r²SCAN gives the zirconium iron silicide ZrFe₄Si₂ (Pnnm, no. 58) a calculated density of 6.55 g/cm3, a formation energy with respect to competing phases of 19 meV per atom, a cohesive energy of the solid of 5.22 eV atom⁻¹ and a density of states at the Fermi level of 0.53 per eV per atom. Experiment gives ZrFe4Si2 (P42/mnm) a density of 6.63 g/cm³.
r²SCAN+U predicts that Mn4OF6 (P42/nmc) has a calculated density of 4.39 g/cm3 and a formation energy with respect to competing phases of 4 meV per atom.
r²SCAN+rVV10 gives the strontium yttrium scandium telluride SrYScTe₄ (P2/m, no. 10) a calculated density of 5.08 g/cm3, a formation energy with respect to competing phases of 36 meV per atom and a cohesive energy of the solid of 4.60 eV atom⁻¹.
r²SCAN gives the calcium cadmium germanide CaCdGe (P6̄2m, no. 189) a calculated density of 5.43 g/cm3, a formation energy with respect to competing phases of -63 meV per atom, a cohesive energy of the solid of 2.93 eV atom⁻¹ and a density of states at the Fermi level of 0.04 per eV per atom.
r²SCAN+rVV10 predicts that C₄H₄N₂ (Pnnm, no. 58) has a calculated density of 1.40 g/cm3, a formation energy with respect to competing phases of 265 meV per atom and a cohesive energy of the solid of 4.92 eV atom⁻¹.
r²SCAN predicts that the potassium magnesium hydride K₂Mg₃H₈ (C2/m, no. 12) has a calculated density of 1.40 g/cm3, a formation energy with respect to competing phases of 34 meV per atom and a cohesive energy of the solid of 2.27 eV atom⁻¹.
r²SCAN predicts that the dysprosium iron gallium germanide DyFe₆GaGe₅ (P6̄m2, no. 187) has a calculated density of 8.33 g/cm3 and a formation energy with respect to competing phases of 12 meV per atom.
r²SCAN gives the rubidium magnesium hydride Rb₂Mg₃H₈ (R3̄m, no. 166) a calculated density of 2.05 g/cm3, a formation energy with respect to competing phases of 51 meV per atom and a cohesive energy of the solid of 2.22 eV atom⁻¹.
r²SCAN gives rock-salt YS (Fm-3m) a calculated density of 4.76 g/cm3, a cohesive energy of the solid of 5.79 eV atom⁻¹ and a density of states at the Fermi level of 0.449 per eV per atom. When it is measured, the density is 4.83 g/cm³.
r²SCAN+U predicts that the sodium chromium oxide Na₄CrO₅ (I4, no. 79) has a calculated density of 3.13 g/cm3 and a formation energy with respect to competing phases of 40 meV per atom.
r²SCAN gives MnCoGa intermetallic (I4mm, no. 107) a calculated density of 7.93 g/cm3, a formation energy with respect to competing phases of -6 meV per atom, a cohesive energy of the solid of 3.84 eV atom⁻¹ and a density of states at the Fermi level of 0.17 per eV per atom.
r²SCAN gives the iron gallium oxide Fe₉Ga₇O₂₄ (P1, no. 1) a calculated density of 5.48 g/cm3, a formation energy with respect to competing phases of 20 meV per atom and a cohesive energy of the solid of 5.09 eV atom⁻¹.